At the DFT-PBEsol level, SrCsH2F (space group P4/mmm) (+3% biaxial strain in (001), no Poisson relaxation) shows a total energy per atom referenced to zero strain of 5.390 meV per atom and an average in-plane stress (σ_xx + σ_yy)/2 (tensile > 0) of 1.413 GPa.
According to SCAN+rVV10, the cesium vanadium fluoride Cs2VF4 (space group I4/mmm) has an E_f of -3.1 eV/atom.
At the evGW@r²SCAN level, SiBr2Cl (space group C2/m) (P = 0.5 GPa) shows a calculated band gap of 7.6 eV.
According to DFT-r2SCAN, PbGe4S2Se3 (space group R3m) has an E_f of -0.3 eV/atom.
At the rigid-ion Morse (force field) level, the strontium calcium oxide SrCa5O6 (space group C2/m) ((001) in-plane biaxial strain of -1%) shows a total energy per atom referenced to zero strain of 1.511 meV per atom and an average in-plane stress (σ_xx + σ_yy)/2 (tensile > 0) of -1.730 GPa.
According to B3LYP+SOC, the zirconium manganese cobalt germanide ZrMnCoGe (space group F-43m) ((001) in-plane biaxial strain of +1.5%) has a mean atomic volume of 14 A^3/atom.
At the MACE-MPA-0 (machine-learned potential) level, B4NP2As (space group Cm) shows a Debye temperature from elastic constants of 776.1 K.
According to DFT-PBEsol, tantalum phosphide (space group Pnma) has a dimensionless electron–phonon coupling λ_el-ph of 0.316 and a mean free path of electrons at 300 K of 6.433 nm.
According to DFT-r2SCAN, the rubidium aluminum sulfide RbAlS2 (space group Ama2) (remark: doubtful) has a directional harmonic mean hole mass ⟨1/m_h*⟩⁻¹ of 2.491 m₀.
At the DFT-PBEsol level, La6As2SbBi3 (space group C2/m) (P = 6 GPa) shows a calculated band gap of 0.0 eV.
According to MS2, PbLi2GeTeS2Se (space group Cm) has a directional harmonic mean hole mass ⟨1/m_h*⟩⁻¹ of 0.371 m₀.
At the LAK level, intermetallic V3CrW2 (space group Amm2) (remark: doubtful: it includes the strain energy of another functional's geometry) shows a ΔE_mix vs. I4/mmm V2W and I4/mmm Cr2W of -24.29 meV per atom.
At the DFT-r2SCAN level, the copper bismuth oxide CuBiO4 (space group I-4) shows a density of 6.530 g/cm^3, a mean nearest-neighbor separation of 1.857 Å, an a-axis length of 5.736 Å, a lattice parameter c of 5.201 Å and a ⟨d_NN⟩ (Bi site, 4-fold coordination) of 2.053 Å.
At the DFT-PBEsol level, AlFe2B2 MAB phase shows a lowest optical-branch frequency at the BZ center (negative for an imaginary mode) of 210.6 cm⁻¹.
At the DFT (LDA) level, the molybdenum bromide MoBr6 (space group R-3) (P = 8 GPa) shows a mean atomic volume of 22 A^3/atom.
According to DFT (LDA), GaIn2AlPSb3 (space group Pm) has an average DOS within approximately ±0.4 eV of the Fermi level of 0.118 states/eV per atom and an ω_max(Γ) of the simulation cell of 350.5 cm⁻¹.